Compound & Space group & Case & Functional & Result & observed \\
\hline
monoclinic CdMnSe$_2$ & C2/m, monoclinic & biaxially strained by -0.5% in the (010) plane & DFT (PBEsol) & lattice parameter a 14.30 Å; lattice constant b 3.891 Å; unit cell dimension c 6.730 Å; D$_{calc}$ 6.538 g/cc; average nearest-neighbor distance 2.706 Å; distance from selenium to the closest atom in its first coordination shell 2.669 Å & - \\
LuRh3Ni3P4 & P-6m2 & - & DFT (PBE) & lattice parameter a 6.953 Å; unit cell dimension c 3.529 Å & - \\
monoclinic Hf$_2$ZrTiSi$_4$ & Pm, monoclinic & biaxially strained by -0.75% in the (100) plane & DFT (PBEsol) & lattice parameter a 5.196 Å; lattice constant b 3.700 Å; unit cell dimension c 6.725 Å; D$_{calc}$ 7.815 g/cc; average nearest-neighbor distance 2.537 Å; distance from hafnium to the closest atom in its first coordination shell 2.634 Å & - \\
orthorhombic NbMoO$_5$ & Amm2, orthorhombic & biaxially strained by +2% in the (010) plane & DFT (PBEsol) & lattice parameter a 3.871 Å; lattice constant b 3.786 Å; unit cell dimension c 13.12 Å; D$_{calc}$ 4.643 g/cc; average nearest-neighbor distance 1.903 Å; distance from oxygen to the closest atom in its first coordination shell 1.815 Å & - \\
Sc2InAlN4 & C2/m & +0.8% uniaxial strain along [100] & DFT (PBE) & lattice parameter a 10.44 Å; lattice constant b 3.178 Å; unit cell dimension c 5.517 Å; D$_{calc}$ 5.318 g/cc; average nearest-neighbor distance 2.176 Å; distance from indium to the closest atom in its first coordination shell 2.267 Å & - \\
tetragonal Ba$_2$TiSnO$_6$ & P4/mmm, tetragonal & P = 12 GPa & DFT (PBE) & lattice parameter a 4.012 Å; unit cell dimension c 7.989 Å; D$_{calc}$ 6.938 g/cc; average nearest-neighbor distance 2.138 Å; distance from tin to the closest atom in its first coordination shell 2.006 Å; distance from tin to the furthest atom in its first coordination sphere 2.070 Å & - \\
tetragonal Hf$_3$ZrO$_8$ & P$\bar{4}$2m, tetragonal & - & DFT (PBEsol) & lattice parameter a 5.036 Å; unit cell dimension c 5.142 Å; D$_{calc}$ 9.610 g/cc; average nearest-neighbor distance 2.057 Å; distance from zirconium to the closest atom in its first coordination shell 2.083 Å; distance from zirconium to the furthest atom in its first coordination sphere 2.083 Å & - \\
Zr5CN4 & R-3m & at 6 GPa & DFT (PBEsol) & lattice parameter a 3.218 Å; unit cell dimension c 39.30 Å; D$_{calc}$ 7.408 g/cc; average nearest-neighbor distance 2.265 Å; distance from nitrogen to the closest atom in its first coordination shell 2.259 Å; distance from nitrogen to the furthest atom in its first coordination sphere 2.301 Å & - \\
hexagonal ZnS & P6$_3$mc, hexagonal & input structure: variant 1 in space group P63mc & DFT (PBE) & lattice parameter a 3.850 Å; unit cell dimension c 44.03 Å; D$_{calc}$ 4.008 g/cc; average nearest-neighbor distance 2.358 Å; shortest interatomic distance involving Zn 2.357 Å & ZnS (phase not stated): density = 4.09 g/cm³ (298 K, CVD) \\
MoGeSi & I4mm & +4.5% uniaxial strain along [110] & DFT (PBE) & lattice parameter a 3.346 Å; unit cell dimension c 8.030 Å; D$_{calc}$ 7.274 g/cc; average nearest-neighbor distance 2.622 Å; distance from molybdenum to the closest atom in its first coordination shell 2.633 Å; distance from molybdenum to the furthest atom in its first coordination sphere 2.772 Å & - \\
monoclinic Ta$_6$CN$_2$ & C2/m, monoclinic & biaxially strained by +2.4% in the (001) plane & r2SCAN meta-GGA & lattice parameter a 11.42 Å; lattice constant b 3.174 Å; unit cell dimension c 7.077 Å; D$_{calc}$ 15.01 g/cc; average nearest-neighbor distance 2.184 Å; distance from tantalum to the closest atom in its first coordination shell 2.182 Å & - \\
rhombohedral Sc$_4$In$_3$N$_7$ & R$\bar{3}$m, rhombohedral & biaxially strained by -2% in the (0001) plane & DFT (PBE) & lattice parameter a 3.194 Å; unit cell dimension c 55.85 Å; D$_{calc}$ 6.283 g/cc; average nearest-neighbor distance 2.258 Å; distance from indium to the closest atom in its first coordination shell 2.308 Å; distance from indium to the furthest atom in its first coordination sphere 2.313 Å & - \\